Relaxed structures from a DFT study of B on Ga's site next to interstitial H in GaAs (F-43m)

They can include metastable forms, forms that only their symmetry keeps from distorting, and reference structures, such as a clean host or a free molecule. Many lattices were held, and may come from another functional. Learned potentials proposed many of the starting structures, and made any amorphous part.

A supercell with the defect (108 As, 1 B, 107 Ga and 1 H atoms, net moment 1 μB), relaxed in HSE06:
217
Lattice="0 0 -17.0037 17.0042 0 0 0 -17.0043 0" pbc="T T T"
Ga 11.337 -16.99 -16.997
Ga 14.203 -8.502 -16.971
Ga 0.014 -5.668 -16.996
Ga 11.348 -5.657 -16.983
Ga 8.504 -2.802 -16.971
Ga 14.177 -2.828 -16.997
As 1.42 -15.584 -15.588
As 7.09 -15.578 -15.604
As 12.755 -15.577 -15.581
As 4.256 -12.748 -15.602
As 9.917 -12.75 -15.594
As 15.587 -12.746 -15.587
As 1.427 -9.914 -15.604
As 7.087 -9.918 -15.597
As 12.749 -9.919 -15.591
As 4.254 -7.088 -15.594
As 9.92 -7.084 -15.588
As 15.61 -7.08 -15.564
As 7.085 -4.255 -15.592
As 1.427 -4.249 -15.581
As 12.763 -4.242 -15.569
As 4.258 -1.417 -15.587
As 9.925 -1.394 -15.564
As 15.593 -1.411 -15.581
Ga 8.498 -16.991 -14.156
Ga 14.17 -17.001 -14.166
Ga 5.666 -14.175 -14.184
Ga 11.332 -14.163 -14.167
Ga 17.002 -14.17 -14.173
Ga 2.83 -11.339 -14.184
Ga 8.499 -11.336 -14.176
Ga 14.164 -11.335 -14.168
Ga 0.014 -8.507 -14.156
Ga 5.668 -8.506 -14.176
Ga 11.334 -8.504 -14.171
Ga 2.842 -5.673 -14.166
Ga 8.5 -5.671 -14.171
Ga 14.178 -5.668 -14.156
Ga 0.004 -2.834 -14.166
Ga 5.67 -2.842 -14.169
Ga 11.337 -2.827 -14.156
Ga 2.835 -0.003 -14.172
As 4.252 -15.593 -12.758
As 15.586 -15.584 -12.75
As 1.412 -12.752 -12.758
As 7.081 -12.761 -12.765
As 4.244 -9.923 -12.765
As 9.915 -9.922 -12.757
As 7.082 -7.089 -12.756
As 12.749 -7.088 -12.75
As 9.916 -4.255 -12.75
As 9.917 -15.577 -12.743
As 12.747 -12.746 -12.746
As 15.57 -9.914 -12.743
As 1.427 -7.088 -12.743
As 4.258 -4.258 -12.746
As 15.593 -4.249 -12.743
As 1.42 -1.419 -12.75
As 7.09 -1.435 -12.744
As 12.755 -1.411 -12.743
Ga 5.652 -11.353 -11.358
Ga 11.332 -17.001 -11.329
Ga 2.826 -14.179 -11.344
Ga 8.494 -14.165 -11.331
Ga 14.164 -14.169 -11.334
Ga 11.328 -11.331 -11.325
Ga 16.991 -11.339 -11.34
Ga 2.84 -8.511 -11.33
Ga 8.49 -8.515 -11.342
Ga 14.14 -8.506 -11.308
Ga 0.003 -5.673 -11.328
Ga 5.674 -5.677 -11.324
Ga 11.334 -5.671 -11.336
Ga 8.499 -2.865 -11.308
Ga 2.836 -2.841 -11.334
Ga 14.171 -2.833 -11.328
Ga 5.666 -0.015 -11.34
Ga 17.002 -0.003 -11.335
As 1.412 -15.593 -9.918
As 7.081 -15.6 -9.927
As 12.747 -15.58 -9.912
As 4.24 -12.764 -9.93
As 9.908 -12.746 -9.913
As 15.572 -12.748 -9.914
As 1.405 -9.923 -9.927
As 7.063 -9.941 -9.946
As 12.699 -9.905 -9.869
As 4.259 -7.097 -9.912
As 9.91 -7.094 -9.93
As 15.58 -7.088 -9.916
As 1.424 -4.258 -9.912
As 7.1 -4.305 -9.869
As 12.749 -4.255 -9.918
As 4.256 -1.433 -9.914
As 9.917 -1.423 -9.916
As 15.588 -1.417 -9.912
Ga 5.652 -14.194 -8.518
Ga 11.328 -14.16 -8.496
Ga 16.991 -14.175 -8.504
Ga 2.812 -11.353 -8.518
Ga 8.468 -11.345 -8.509
Ga 14.149 -11.33 -8.496
Ga 5.663 -8.536 -8.507
Ga 16.998 -8.506 -8.502
Ga 2.846 -5.677 -8.496
Ga 14.159 -5.677 -8.499
Ga 5.675 -2.857 -8.496
Ga 0.001 -2.842 -8.499
Ga 11.328 -2.845 -8.499
Ga 2.83 -0.015 -8.504
Ga 8.498 -0.006 -8.502
Ga 14.164 0.001 -8.499
Ga 11.235 -8.504 -8.436
Ga 8.501 -5.769 -8.435
As 4.243 -15.6 -7.089
As 9.915 -15.59 -7.088
As 15.57 -15.578 -7.08
As 1.405 -12.761 -7.089
As 7.062 -12.781 -7.108
As 12.7 -12.704 -7.072
As 4.224 -9.941 -7.107
As 15.577 -9.918 -7.084
As 1.413 -7.089 -7.088
As 12.734 -7.091 -7.079
As 4.301 -4.305 -7.07
As 9.913 -4.269 -7.079
As 15.582 -4.255 -7.085
As 1.426 -1.435 -7.08
As 7.086 -1.426 -7.084
As 12.749 -1.422 -7.085
As 9.689 -9.843 -7.01
As 7.166 -7.316 -7.005
B 8.288 -8.724 -5.881
Ga 0.014 -16.991 -5.672
Ga 2.84 -14.165 -5.676
Ga 8.49 -14.176 -5.68
Ga 14.14 -14.143 -5.671
Ga 5.661 -11.345 -5.703
Ga 11.237 -11.271 -5.672
Ga 16.998 -11.336 -5.671
Ga 2.828 -8.515 -5.68
Ga 14.163 -8.498 -5.663
Ga 5.735 -5.769 -5.67
Ga -0.001 -5.671 -5.67
Ga 11.411 -5.593 -5.67
Ga 2.862 -2.865 -5.671
Ga 8.506 -2.841 -5.664
Ga 14.204 -2.802 -5.666
Ga 5.668 -0.006 -5.672
Ga 11.334 -0.001 -5.67
H 9 -8.015 -5.17
As 7.16 -9.843 -4.481
As 1.427 -15.577 -4.253
As 7.082 -15.591 -4.255
As 12.749 -15.585 -4.254
As 9.909 -12.763 -4.261
As 4.257 -12.746 -4.262
As 15.58 -12.75 -4.253
As 1.413 -9.922 -4.255
As 12.734 -9.913 -4.258
As 4.24 -7.094 -4.261
As 1.419 -4.255 -4.254
As 7.091 -4.269 -4.258
As 4.254 -1.423 -4.253
As 15.586 -7.084 -4.25
As 12.805 -4.199 -4.23
As 9.92 -1.418 -4.25
As 15.61 -1.394 -4.245
As 10.161 -6.84 -4.009
Ga 8.498 -11.271 -2.933
Ga 5.734 -8.504 -2.935
Ga 2.841 -17.001 -2.838
Ga 14.177 -16.99 -2.833
Ga 0.003 -14.163 -2.838
Ga 5.673 -14.16 -2.843
Ga 11.333 -14.17 -2.837
Ga 2.845 -11.331 -2.842
Ga 14.159 -11.334 -2.842
Ga -0.001 -8.504 -2.836
Ga 11.408 -8.504 -2.762
Ga 2.834 -5.671 -2.836
Ga 14.191 -5.657 -2.822
Ga 8.5 -5.593 -2.76
Ga 0.014 -2.827 -2.833
Ga 5.67 -2.845 -2.843
Ga 11.348 -2.813 -2.822
Ga 8.5 -0.001 -2.836
As 7.098 -12.704 -1.47
As 4.301 -9.905 -1.471
As 4.258 -15.581 -1.423
As 9.916 -15.585 -1.421
As 15.593 -15.577 -1.415
As 12.749 -12.752 -1.422
As 1.424 -12.746 -1.424
As 9.912 -9.913 -1.436
As 15.583 -9.919 -1.421
As 1.419 -7.088 -1.421
As 7.091 -7.091 -1.436
As 12.804 -7.066 -1.366
As 4.252 -4.255 -1.421
As 9.94 -4.199 -1.365
As 15.605 -4.242 -1.407
As 1.427 -1.411 -1.415
As 7.085 -1.422 -1.421
As 12.763 -1.399 -1.407
Ga 0.004 -17.001 0
Ga 2.836 -14.169 -0.006
Ga 14.171 -14.162 0.001
Ga 8.499 -14.143 -0.03
Ga 0.002 -11.335 -0.006
Ga 5.674 -11.33 -0.021
Ga 11.328 -11.334 -0.011
Ga 2.862 -8.506 -0.03
Ga 8.507 -8.498 -0.007
Ga 5.67 -5.677 -0.011
Ga 2.842 -2.834 0.001
Ga 5.67 0.001 -0.007
